Relaxed structures from a DFT study of Ir(hfac)(CO)2 adsorbed on Ir(211) precovered with 7.7 CO per nm²

They can include metastable forms and reference structures, such as a clean host or a free molecule. Learned potentials proposed many of the starting structures, and made any amorphous part.

A slab (C21F6HIr121O18), relaxed in rev-vdW-DF2 with the first 60 atoms held:
167
Lattice="13.643 0 0 -2.7286 13.3674 0 0 0 30" pbc="T T F"
Ir 6.822 0 6
Ir -0.273 1.337 6
Ir 6.276 2.674 6
Ir -0.819 4.01 6
Ir 5.73 5.347 6
Ir -1.364 6.684 6
Ir 5.184 8.02 6
Ir -1.91 9.357 6
Ir 4.639 10.694 6
Ir -2.456 12.031 6
Ir 2.183 0.446 6.788
Ir 8.732 1.782 6.788
Ir 1.637 3.119 6.788
Ir 8.186 4.456 6.788
Ir 1.091 5.792 6.788
Ir 7.64 7.129 6.788
Ir 0.546 8.466 6.788
Ir 7.094 9.803 6.788
Ir 0 11.139 6.788
Ir 6.549 12.476 6.788
Ir 11.187 0.891 7.575
Ir 4.093 2.228 7.575
Ir 10.642 3.565 7.575
Ir 3.547 4.901 7.575
Ir 10.096 6.238 7.575
Ir 3.002 7.575 7.575
Ir 9.55 8.912 7.575
Ir 2.456 10.248 7.575
Ir 9.004 11.585 7.575
Ir 1.91 12.922 7.575
Ir 0 0 8.363
Ir 6.549 1.337 8.363
Ir -0.546 2.674 8.363
Ir 6.003 4.01 8.363
Ir -1.091 5.347 8.363
Ir 5.457 6.684 8.363
Ir -1.637 8.02 8.363
Ir 4.912 9.357 8.363
Ir -2.183 10.694 8.363
Ir 4.366 12.031 8.363
Ir 9.004 0.446 9.151
Ir 1.91 1.782 9.151
Ir 8.459 3.119 9.151
Ir 1.364 4.456 9.151
Ir 7.913 5.792 9.151
Ir 0.819 7.129 9.151
Ir 7.367 8.466 9.151
Ir 0.273 9.803 9.151
Ir 6.822 11.139 9.151
Ir -0.273 12.476 9.151
Ir 4.366 0.891 9.938
Ir 10.914 2.228 9.938
Ir 3.82 3.565 9.938
Ir 10.369 4.901 9.938
Ir 3.274 6.238 9.938
Ir 9.823 7.575 9.938
Ir 2.729 8.912 9.938
Ir 9.277 10.248 9.938
Ir 2.183 11.585 9.938
Ir 8.732 12.922 9.938
Ir 6.813 0.002 10.699
Ir 13.344 1.339 10.708
Ir 6.251 2.674 10.719
Ir 12.808 4.017 10.707
Ir 5.721 5.352 10.71
Ir 12.268 6.68 10.71
Ir 5.174 8.022 10.715
Ir 11.724 9.331 10.683
Ir 4.629 10.686 10.71
Ir 11.168 12.028 10.688
Ir 2.164 0.455 11.463
Ir 8.72 1.784 11.487
Ir 1.601 3.135 11.496
Ir 8.169 4.455 11.503
Ir 1.063 5.792 11.517
Ir 7.624 7.129 11.517
Ir 0.532 8.461 11.499
Ir 7.073 9.807 11.506
Ir -0.034 11.119 11.461
Ir 6.532 12.477 11.487
Ir 11.182 0.891 12.299
Ir 4.1 2.221 12.319
Ir 10.627 3.575 12.304
Ir 3.541 4.922 12.302
Ir 10.088 6.227 12.304
Ir 2.986 7.583 12.306
Ir 9.534 8.899 12.284
Ir 2.436 10.249 12.298
Ir 8.989 11.59 12.283
Ir 1.928 12.929 12.271
Ir 5.977 4.012 13.04
Ir 5.434 6.683 13.046
Ir 11.443 10.687 13.007
Ir 0.029 0.008 13.094
Ir 6.534 1.306 13.094
Ir 12.537 5.339 13.052
Ir 11.991 8.037 13.056
Ir 4.888 9.367 13.057
Ir 4.341 12.04 13.08
Ir -0.519 2.664 13.197
Ir -0.277 12.51 13.746
Ir 8.97 0.438 13.767
Ir 1.925 1.789 13.774
Ir 8.36 3.082 13.927
Ir 0.199 9.842 13.897
Ir 1.346 4.461 13.984
Ir 7.838 5.777 13.964
Ir 0.744 7.151 13.962
Ir 7.319 8.474 13.964
Ir 6.757 11.153 13.978
Ir 2.164 11.623 14.517
Ir 3.877 3.574 14.596
Ir 10.43 4.917 14.603
Ir 3.326 6.279 14.606
Ir 9.834 7.572 14.6
Ir 2.734 8.945 14.605
Ir 9.308 10.226 14.599
Ir 8.739 12.896 14.632
Ir 4.232 0.865 14.691
Ir 10.84 2.194 14.745
C 12.832 2.22 15.146
Ir -2.22 11.662 15.346
C 7.745 2.898 15.661
C 7.301 5.676 15.733
C 0.117 7.161 15.711
C 6.697 8.444 15.713
C -0.673 10.272 15.721
C 6.137 11.235 15.726
C 1.101 4.429 15.825
O -0.145 2.036 16.113
C 4.299 3.695 16.4
C 11.047 4.931 16.359
C 3.573 6.488 16.443
C 2.944 9.317 16.42
C 9.876 7.549 16.463
C 10.204 10.593 16.498
O 1.697 11.826 16.456
C 8.642 12.912 16.495
C 10.382 2.184 16.555
C 1.844 13.143 16.617
F 6.952 0.103 16.7
C 3.436 0.695 16.721
O 7.405 2.837 16.76
O 6.99 5.64 16.844
O -0.256 7.158 16.799
O 6.321 8.432 16.803
O -0.408 9.918 16.816
O 5.801 11.281 16.827
O -1.48 12.87 16.877
O 1.006 4.479 16.973
C 2.115 0.301 17.245
H 3.737 1.594 17.258
O 11.505 4.936 17.421
C 5.831 0.093 17.465
O 4.579 3.779 17.52
O 3.114 9.524 17.541
O 3.745 6.598 17.58
O 9.873 7.488 17.616
O 9.938 10.27 17.593
O 8.591 12.918 17.648
O 10.135 2.196 17.68
F 5.742 1.278 18.095
F 3.259 12.511 18.404
C 1.801 0.973 18.621
F 1.964 2.311 18.55
F 0.56 0.709 19.025
F 2.675 0.492 19.539

A slab (C21F6HIr121O18), relaxed in rev-vdW-DF2 with the first 60 atoms held:
167
Lattice="13.643 0 0 -2.7286 13.3674 0 0 0 30" pbc="T T F"
Ir 6.822 0 6
Ir -0.273 1.337 6
Ir 6.276 2.674 6
Ir -0.819 4.01 6
Ir 5.73 5.347 6
Ir -1.364 6.684 6
Ir 5.184 8.02 6
Ir -1.91 9.357 6
Ir 4.639 10.694 6
Ir -2.456 12.031 6
Ir 2.183 0.446 6.788
Ir 8.732 1.782 6.788
Ir 1.637 3.119 6.788
Ir 8.186 4.456 6.788
Ir 1.091 5.792 6.788
Ir 7.64 7.129 6.788
Ir 0.546 8.466 6.788
Ir 7.094 9.803 6.788
Ir 0 11.139 6.788
Ir 6.549 12.476 6.788
Ir 11.187 0.891 7.575
Ir 4.093 2.228 7.575
Ir 10.642 3.565 7.575
Ir 3.547 4.901 7.575
Ir 10.096 6.238 7.575
Ir 3.002 7.575 7.575
Ir 9.55 8.912 7.575
Ir 2.456 10.248 7.575
Ir 9.004 11.585 7.575
Ir 1.91 12.922 7.575
Ir 0 0 8.363
Ir 6.549 1.337 8.363
Ir -0.546 2.674 8.363
Ir 6.003 4.01 8.363
Ir -1.091 5.347 8.363
Ir 5.457 6.684 8.363
Ir -1.637 8.02 8.363
Ir 4.912 9.357 8.363
Ir -2.183 10.694 8.363
Ir 4.366 12.031 8.363
Ir 9.004 0.446 9.151
Ir 1.91 1.782 9.151
Ir 8.459 3.119 9.151
Ir 1.364 4.456 9.151
Ir 7.913 5.792 9.151
Ir 0.819 7.129 9.151
Ir 7.367 8.466 9.151
Ir 0.273 9.803 9.151
Ir 6.822 11.139 9.151
Ir -0.273 12.476 9.151
Ir 4.366 0.891 9.938
Ir 10.914 2.228 9.938
Ir 3.82 3.565 9.938
Ir 10.369 4.901 9.938
Ir 3.274 6.238 9.938
Ir 9.823 7.575 9.938
Ir 2.729 8.912 9.938
Ir 9.277 10.248 9.938
Ir 2.183 11.585 9.938
Ir 8.732 12.922 9.938
Ir 6.813 0.006 10.7
Ir 13.356 1.336 10.712
Ir 6.261 2.677 10.721
Ir 12.816 4.016 10.707
Ir 5.717 5.343 10.719
Ir 12.268 6.685 10.709
Ir 5.176 8.016 10.715
Ir 11.727 9.337 10.684
Ir 4.629 10.685 10.704
Ir 11.169 12.032 10.697
Ir 2.169 0.457 11.478
Ir 8.713 1.789 11.49
Ir 1.62 3.13 11.502
Ir 8.164 4.449 11.514
Ir 1.073 5.795 11.514
Ir 7.621 7.129 11.518
Ir 0.534 8.461 11.495
Ir 7.073 9.804 11.502
Ir -0.031 11.131 11.464
Ir 6.527 12.475 11.485
Ir 11.186 0.902 12.289
Ir 4.078 2.211 12.341
Ir 10.634 3.583 12.298
Ir 3.535 4.905 12.31
Ir 10.073 6.234 12.303
Ir 2.988 7.578 12.306
Ir 9.535 8.908 12.285
Ir 2.44 10.241 12.293
Ir 8.979 11.595 12.29
Ir 1.928 12.94 12.271
Ir 13.072 2.68 13.035
Ir 12.53 5.355 13.046
Ir 5.432 6.676 13.049
Ir 11.439 10.69 13.015
Ir 6.536 1.321 13.109
Ir 5.981 3.986 13.067
Ir 11.987 8.043 13.052
Ir 4.892 9.362 13.052
Ir 4.348 12.044 13.069
Ir -2.723 13.361 13.088
Ir -0.268 12.5 13.75
Ir 8.991 0.444 13.766
Ir 0.214 9.844 13.891
Ir 1.825 1.782 13.968
Ir 8.409 3.072 13.978
Ir 1.296 4.472 13.968
Ir 7.842 5.767 13.973
Ir 0.735 7.155 13.962
Ir 7.322 8.474 13.964
Ir 6.762 11.154 13.981
Ir 2.185 11.614 14.511
Ir 10.954 2.231 14.588
Ir 3.847 3.578 14.611
Ir 10.433 4.92 14.601
Ir 3.309 6.266 14.605
Ir 9.823 7.58 14.604
Ir 2.733 8.936 14.6
Ir 9.317 10.246 14.613
Ir 8.712 12.922 14.645
Ir 4.254 0.842 14.702
Ir -2.15 11.596 15.38
C 1.014 1.711 15.62
C 7.181 5.569 15.692
C 0.054 7.191 15.688
C 6.712 8.394 15.716
C -0.594 10.233 15.735
C 6.022 11.154 15.684
C 8.228 2.915 15.817
C 0.855 4.483 15.769
C 11.258 2.299 16.427
C 10.835 5.08 16.414
C 3.565 6.469 16.441
C 2.883 9.255 16.432
F 7.221 0.271 16.539
C 4.068 3.656 16.451
C 9.735 7.671 16.463
C 10.199 10.678 16.549
O 2.161 11.882 16.478
C 8.384 12.892 16.478
C 2.138 13.222 16.582
O 0.518 1.718 16.664
C 3.602 0.565 16.758
O 6.78 5.444 16.767
O -0.366 7.202 16.76
O 6.351 8.342 16.81
O -0.264 9.927 16.829
O 5.587 11.143 16.751
O 0.634 4.511 16.901
O 8.224 2.885 16.971
O -1.225 12.582 17.008
C 6.113 0.37 17.317
H 3.763 1.496 17.308
C -0.282 13.259 17.413
O 11.133 5.181 17.526
O 11.458 2.339 17.563
O 4.185 3.718 17.602
O 3.752 6.582 17.575
O 9.626 7.674 17.612
O 3.004 9.436 17.564
O 9.855 10.423 17.639
O 8.139 12.844 17.605
F 5.978 1.656 17.692
F 3.6 13.003 18.422
C 2.424 0.155 18.957
F 2.338 1.486 19.19
F -1.336 12.915 19.539
F 0.844 13.071 19.507

A slab (C21F6HIr121O18), relaxed in rev-vdW-DF2 with the first 60 atoms held:
167
Lattice="13.643 0 0 -2.7286 13.3674 0 0 0 30" pbc="T T F"
Ir 6.822 0 6
Ir -0.273 1.337 6
Ir 6.276 2.674 6
Ir -0.819 4.01 6
Ir 5.73 5.347 6
Ir -1.364 6.684 6
Ir 5.184 8.02 6
Ir -1.91 9.357 6
Ir 4.639 10.694 6
Ir -2.456 12.031 6
Ir 2.183 0.446 6.788
Ir 8.732 1.782 6.788
Ir 1.637 3.119 6.788
Ir 8.186 4.456 6.788
Ir 1.091 5.792 6.788
Ir 7.64 7.129 6.788
Ir 0.546 8.466 6.788
Ir 7.094 9.803 6.788
Ir 0 11.139 6.788
Ir 6.549 12.476 6.788
Ir 11.187 0.891 7.575
Ir 4.093 2.228 7.575
Ir 10.642 3.565 7.575
Ir 3.547 4.901 7.575
Ir 10.096 6.238 7.575
Ir 3.002 7.575 7.575
Ir 9.55 8.912 7.575
Ir 2.456 10.248 7.575
Ir 9.004 11.585 7.575
Ir 1.91 12.922 7.575
Ir 0 0 8.363
Ir 6.549 1.337 8.363
Ir -0.546 2.674 8.363
Ir 6.003 4.01 8.363
Ir -1.091 5.347 8.363
Ir 5.457 6.684 8.363
Ir -1.637 8.02 8.363
Ir 4.912 9.357 8.363
Ir -2.183 10.694 8.363
Ir 4.366 12.031 8.363
Ir 9.004 0.446 9.151
Ir 1.91 1.782 9.151
Ir 8.459 3.119 9.151
Ir 1.364 4.456 9.151
Ir 7.913 5.792 9.151
Ir 0.819 7.129 9.151
Ir 7.367 8.466 9.151
Ir 0.273 9.803 9.151
Ir 6.822 11.139 9.151
Ir -0.273 12.476 9.151
Ir 4.366 0.891 9.938
Ir 10.914 2.228 9.938
Ir 3.82 3.565 9.938
Ir 10.369 4.901 9.938
Ir 3.274 6.238 9.938
Ir 9.823 7.575 9.938
Ir 2.729 8.912 9.938
Ir 9.277 10.248 9.938
Ir 2.183 11.585 9.938
Ir 8.732 12.922 9.938
Ir 6.819 0.001 10.711
Ir 13.354 1.339 10.699
Ir 6.257 2.669 10.726
Ir 12.813 4.017 10.706
Ir 5.718 5.346 10.714
Ir 12.269 6.683 10.708
Ir 5.171 8.023 10.719
Ir 11.727 9.332 10.681
Ir 4.627 10.694 10.717
Ir 11.168 12.029 10.691
Ir 2.171 0.45 11.461
Ir 8.708 1.784 11.516
Ir 1.623 3.133 11.474
Ir 8.165 4.45 11.507
Ir 1.071 5.792 11.517
Ir 7.618 7.129 11.507
Ir 0.533 8.458 11.503
Ir 7.073 9.811 11.502
Ir -0.031 11.119 11.459
Ir 6.525 12.48 11.517
Ir 11.182 0.901 12.296
Ir 4.102 2.219 12.324
Ir 10.628 3.578 12.296
Ir 3.53 4.915 12.306
Ir 10.077 6.232 12.298
Ir 2.99 7.581 12.312
Ir 9.525 8.902 12.28
Ir 2.438 10.252 12.306
Ir 8.987 11.61 12.284
Ir 1.929 12.926 12.284
Ir 12.53 5.346 13.042
Ir 5.423 6.675 13.047
Ir 11.439 10.686 13.002
Ir 0.027 0.023 13.103
Ir 6.524 1.322 13.095
Ir 13.098 2.658 13.057
Ir 5.982 4.002 13.056
Ir 11.984 8.032 13.054
Ir 4.887 9.368 13.062
Ir 4.338 12.032 13.087
Ir -0.288 12.509 13.737
Ir 1.877 1.794 13.76
Ir 8.97 0.439 13.949
Ir 0.184 9.83 13.891
Ir 8.407 3.113 13.959
Ir 1.293 4.418 13.983
Ir 7.841 5.777 13.959
Ir 0.735 7.135 13.966
Ir 7.313 8.468 13.957
Ir 6.796 11.135 13.966
Ir 2.124 11.605 14.534
Ir 10.988 2.257 14.589
Ir 3.855 3.572 14.598
Ir 10.447 4.926 14.602
Ir 3.273 6.249 14.606
Ir 9.815 7.582 14.603
Ir 2.717 8.936 14.606
Ir 9.317 10.23 14.599
Ir 8.828 12.937 14.647
Ir 4.194 0.864 14.688
Ir -2.218 11.666 15.342
C 6.535 8.349 15.639
C 0.768 4.079 15.723
C 7.202 5.687 15.695
C 0.217 7.041 15.747
C -0.744 10.198 15.71
C 8.746 0.451 15.793
C 8.034 3.098 15.777
C 6.366 11.057 15.773
C 11.264 2.382 16.43
C 4.37 3.633 16.379
C 10.884 5.155 16.398
C 2.912 9.279 16.429
O 1.424 11.736 16.43
C 3.397 6.37 16.463
C 9.611 7.632 16.455
C 10.204 10.585 16.496
C 8.82 12.978 16.514
C 1.69 13.027 16.598
C 3.387 0.694 16.717
O 6.044 8.276 16.68
O 0.451 3.868 16.813
O 6.825 5.651 16.784
O -0.552 9.726 16.775
O 8.744 0.486 16.945
O 7.876 3.117 16.918
O -0.054 6.952 16.862
O 6.173 11.017 16.908
O -1.551 12.943 16.862
C 2.037 0.403 17.203
F 3.868 12.355 17.235
H 3.775 1.547 17.274
F 6.117 1.12 17.455
O 4.729 3.677 17.479
O 11.208 5.295 17.498
C 2.894 13.234 17.522
O 11.438 2.453 17.57
O 3.476 6.429 17.614
O 9.398 7.606 17.589
O 3.066 9.469 17.556
O 9.966 10.278 17.601
O 8.804 12.969 17.668
C 1.655 1.156 18.518
F 0.33 1.254 18.649
F 2.187 2.397 18.565
F 2.506 13.015 18.8
F 2.148 0.45 19.561

A slab (C21F6HIr121O18), relaxed in rev-vdW-DF2 with the first 60 atoms held:
167
Lattice="13.643 0 0 -2.7286 13.3674 0 0 0 30" pbc="T T F"
Ir 6.822 0 6
Ir -0.273 1.337 6
Ir 6.276 2.674 6
Ir -0.819 4.01 6
Ir 5.73 5.347 6
Ir -1.364 6.684 6
Ir 5.184 8.02 6
Ir -1.91 9.357 6
Ir 4.639 10.694 6
Ir -2.456 12.031 6
Ir 2.183 0.446 6.788
Ir 8.732 1.782 6.788
Ir 1.637 3.119 6.788
Ir 8.186 4.456 6.788
Ir 1.091 5.792 6.788
Ir 7.64 7.129 6.788
Ir 0.546 8.466 6.788
Ir 7.094 9.803 6.788
Ir 0 11.139 6.788
Ir 6.549 12.476 6.788
Ir 11.187 0.891 7.575
Ir 4.093 2.228 7.575
Ir 10.642 3.565 7.575
Ir 3.547 4.901 7.575
Ir 10.096 6.238 7.575
Ir 3.002 7.575 7.575
Ir 9.55 8.912 7.575
Ir 2.456 10.248 7.575
Ir 9.004 11.585 7.575
Ir 1.91 12.922 7.575
Ir 0 0 8.363
Ir 6.549 1.337 8.363
Ir -0.546 2.674 8.363
Ir 6.003 4.01 8.363
Ir -1.091 5.347 8.363
Ir 5.457 6.684 8.363
Ir -1.637 8.02 8.363
Ir 4.912 9.357 8.363
Ir -2.183 10.694 8.363
Ir 4.366 12.031 8.363
Ir 9.004 0.446 9.151
Ir 1.91 1.782 9.151
Ir 8.459 3.119 9.151
Ir 1.364 4.456 9.151
Ir 7.913 5.792 9.151
Ir 0.819 7.129 9.151
Ir 7.367 8.466 9.151
Ir 0.273 9.803 9.151
Ir 6.822 11.139 9.151
Ir -0.273 12.476 9.151
Ir 4.366 0.891 9.938
Ir 10.914 2.228 9.938
Ir 3.82 3.565 9.938
Ir 10.369 4.901 9.938
Ir 3.274 6.238 9.938
Ir 9.823 7.575 9.938
Ir 2.729 8.912 9.938
Ir 9.277 10.248 9.938
Ir 2.183 11.585 9.938
Ir 8.732 12.922 9.938
Ir 6.801 0.004 10.7
Ir 13.362 1.34 10.716
Ir 6.261 2.68 10.719
Ir 12.823 4.001 10.7
Ir 5.717 5.337 10.707
Ir 12.252 6.666 10.71
Ir 5.158 8.007 10.705
Ir 11.704 9.351 10.701
Ir 4.621 10.679 10.679
Ir 11.163 12.033 10.703
Ir 2.167 0.433 11.504
Ir 8.698 1.782 11.476
Ir 1.614 3.111 11.52
Ir 8.172 4.474 11.493
Ir 1.061 5.763 11.5
Ir 7.622 7.121 11.475
Ir 0.513 8.444 11.466
Ir 7.084 9.798 11.46
Ir -0.023 11.137 11.468
Ir 6.521 12.48 11.465
Ir 11.185 0.896 12.297
Ir 4.072 2.215 12.293
Ir 10.65 3.576 12.291
Ir 3.564 4.871 12.305
Ir 10.066 6.246 12.305
Ir 3.009 7.58 12.31
Ir 9.555 8.918 12.305
Ir 2.471 10.243 12.277
Ir 9.004 11.604 12.291
Ir 1.884 12.915 12.285
Ir 13.078 2.683 13.046
Ir -2.184 10.694 13.043
Ir 6.54 1.28 13.127
Ir 5.438 6.707 13.056
Ir 4.931 9.369 13.073
Ir 4.375 11.999 13.074
Ir 10.898 13.35 13.057
Ir 5.967 3.972 13.214
Ir -1.069 5.371 13.21
Ir -1.601 8.038 13.162
Ir 0.303 9.781 13.749
Ir 8.975 0.425 13.812
Ir 8.439 3.087 13.794
Ir 0.866 7.165 13.787
Ir 7.32 8.501 13.767
Ir 6.79 11.12 13.769
Ir 1.854 1.725 13.96
Ir 1.326 4.46 13.993
Ir 7.795 5.857 13.953
Ir -0.336 12.399 13.99
Ir 2.192 11.552 14.526
Ir 4.345 0.864 14.632
Ir 10.922 2.223 14.585
Ir 3.773 3.532 14.608
Ir 3.302 6.255 14.587
Ir 2.754 8.94 14.63
Ir 9.219 10.282 14.571
Ir 8.641 12.915 14.61
Ir 10.254 4.88 14.706
Ir 9.763 7.634 14.754
C 6.911 3.405 15.006
C 11.636 8.364 15.109
C 12.107 5.521 15.19
Ir 4.086 13.269 15.401
C 7.067 6.076 15.65
C 1.243 1.497 15.699
C -0.909 12.021 15.718
C 1.092 4.403 15.839
O -1.421 8.796 16.044
O 6.625 3.369 16.155
O -1.027 5.889 16.191
C 11.508 2.479 16.334
C 3.561 6.246 16.427
C 9.517 10.415 16.41
C 5.014 0.439 16.451
C 3.904 3.313 16.462
C 9.676 4.636 16.468
C 3.652 9.42 16.536
O 1.802 11.011 16.465
C 8.494 13.038 16.463
C 7.828 0.95 16.607
C 9.44 7.544 16.589
C 2.221 9.762 16.62
O 6.641 6.191 16.715
O 4.717 11.641 16.672
O 0.886 1.346 16.785
C 4.668 10.411 16.838
O -1.259 11.799 16.791
O 1.047 4.324 16.988
H 3.903 8.481 17.029
F 6.498 8.884 16.963
F 1.079 7.724 17.262
O 11.921 2.677 17.395
O 8.443 1.434 17.45
O 9.312 4.474 17.548
O 9.765 10.467 17.536
O 4.744 0.411 17.592
O 3.95 3.223 17.611
O 3.741 6.268 17.57
O 8.394 13.116 17.61
O 9.301 7.511 17.732
C 1.405 8.968 17.681
C 5.855 9.848 17.676
F 0.289 9.619 18.012
F 6.737 10.801 17.984
F 2.153 8.826 18.808
F 5.406 9.287 18.816

A slab (C21F6HIr121O18), relaxed in rev-vdW-DF2 with the first 60 atoms held:
167
Lattice="13.643 0 0 -2.7286 13.3674 0 0 0 30" pbc="T T F"
Ir 6.822 0 6
Ir -0.273 1.337 6
Ir 6.276 2.674 6
Ir -0.819 4.01 6
Ir 5.73 5.347 6
Ir -1.364 6.684 6
Ir 5.184 8.02 6
Ir -1.91 9.357 6
Ir 4.639 10.694 6
Ir -2.456 12.031 6
Ir 2.183 0.446 6.788
Ir 8.732 1.782 6.788
Ir 1.637 3.119 6.788
Ir 8.186 4.456 6.788
Ir 1.091 5.792 6.788
Ir 7.64 7.129 6.788
Ir 0.546 8.466 6.788
Ir 7.094 9.803 6.788
Ir 0 11.139 6.788
Ir 6.549 12.476 6.788
Ir 11.187 0.891 7.575
Ir 4.093 2.228 7.575
Ir 10.642 3.565 7.575
Ir 3.547 4.901 7.575
Ir 10.096 6.238 7.575
Ir 3.002 7.575 7.575
Ir 9.55 8.912 7.575
Ir 2.456 10.248 7.575
Ir 9.004 11.585 7.575
Ir 1.91 12.922 7.575
Ir 0 0 8.363
Ir 6.549 1.337 8.363
Ir -0.546 2.674 8.363
Ir 6.003 4.01 8.363
Ir -1.091 5.347 8.363
Ir 5.457 6.684 8.363
Ir -1.637 8.02 8.363
Ir 4.912 9.357 8.363
Ir -2.183 10.694 8.363
Ir 4.366 12.031 8.363
Ir 9.004 0.446 9.151
Ir 1.91 1.782 9.151
Ir 8.459 3.119 9.151
Ir 1.364 4.456 9.151
Ir 7.913 5.792 9.151
Ir 0.819 7.129 9.151
Ir 7.367 8.466 9.151
Ir 0.273 9.803 9.151
Ir 6.822 11.139 9.151
Ir -0.273 12.476 9.151
Ir 4.366 0.891 9.938
Ir 10.914 2.228 9.938
Ir 3.82 3.565 9.938
Ir 10.369 4.901 9.938
Ir 3.274 6.238 9.938
Ir 9.823 7.575 9.938
Ir 2.729 8.912 9.938
Ir 9.277 10.248 9.938
Ir 2.183 11.585 9.938
Ir 8.732 12.922 9.938
Ir 13.345 1.333 10.707
Ir 6.253 2.673 10.713
Ir 12.799 4.01 10.715
Ir 5.717 5.347 10.712
Ir 12.266 6.682 10.711
Ir 5.158 8.017 10.717
Ir 11.712 9.35 10.713
Ir 4.624 10.691 10.712
Ir 11.172 12.024 10.704
Ir 4.068 13.362 10.715
Ir 2.163 0.441 11.469
Ir 8.713 1.781 11.474
Ir 1.615 3.126 11.476
Ir 8.164 4.466 11.494
Ir 1.075 5.78 11.494
Ir 7.621 7.124 11.486
Ir 0.526 8.469 11.496
Ir 7.075 9.805 11.491
Ir -0.017 11.12 11.48
Ir 6.532 12.463 11.48
Ir 11.192 0.879 12.291
Ir 4.105 2.233 12.293
Ir 10.637 3.573 12.298
Ir 3.539 4.896 12.298
Ir 10.092 6.232 12.303
Ir 3 7.574 12.304
Ir 9.546 8.907 12.294
Ir 2.451 10.246 12.301
Ir 9 11.58 12.295
Ir 1.913 12.918 12.294
Ir 6.556 1.336 13.113
Ir 13.092 2.66 13.071
Ir 6.002 3.996 13.075
Ir 12.54 5.353 13.084
Ir 5.447 6.693 13.086
Ir 12.005 8.011 13.077
Ir 4.908 9.344 13.078
Ir 11.448 10.699 13.082
Ir 4.355 12.053 13.08
Ir -2.715 13.366 13.087
Ir 8.972 0.453 13.778
Ir 1.871 1.763 13.761
Ir 8.431 3.092 13.785
Ir 0.788 7.122 13.782
Ir 7.339 8.461 13.776
Ir -0.318 12.48 13.762
Ir 1.273 4.428 13.992
Ir 7.832 5.783 13.993
Ir 0.192 9.785 13.992
Ir 6.732 11.136 13.983
Ir 4.23 0.867 14.628
Ir 10.855 2.204 14.59
Ir 3.855 3.561 14.583
Ir 10.34 4.877 14.597
Ir 3.224 6.229 14.605
Ir 9.853 7.587 14.59
Ir 2.73 8.902 14.594
Ir 9.217 10.226 14.605
Ir 2.178 11.595 14.588
Ir 8.798 12.941 14.594
C 0.664 4.218 15.728
C 6.066 11.022 15.705
C 7.255 5.827 15.752
C -0.321 9.78 15.769
C 9.77 12.997 16.181
C 4.518 3.562 16.322
C 3.672 0.811 16.4
C 11.018 2.11 16.441
C 10.419 7.722 16.359
C 3.062 8.947 16.427
C 2.402 11.74 16.429
C 10.411 4.891 16.461
C 3.18 6.098 16.465
C 9.061 10.22 16.464
O 0.289 4.09 16.812
O 5.65 10.925 16.777
O 6.916 5.892 16.853
O -0.606 9.805 16.887
O 10.462 13.069 17.105
O 7.991 2.951 17.213
O 5.002 3.582 17.372
O 10.836 7.824 17.432
O 3.246 0.758 17.473
O 11.148 2.067 17.589
O 10.456 4.906 17.615
O 3.122 6.008 17.615
O 3.31 8.975 17.556
O 8.934 10.215 17.612
O 2.545 11.828 17.575
C 7.748 2.083 17.939
O 7.299 12.819 18.46
C 6.27 13.298 18.667
Ir 7.348 0.665 19.04
O 5.538 1.465 19.542
F 3.296 2.808 19.658
O 4.159 12.415 20.191
C 4.642 0.922 20.266
F 2.276 1.099 20.556
C 3.419 1.819 20.552
F 3.208 9.839 20.566
C 3.05 12.192 20.782
C 1.939 13.026 20.861
H 1.07 12.695 21.422
C 3.024 10.817 21.474
F 3.56 2.376 21.782
F 1.853 10.588 22.107
F 4.015 10.737 22.387
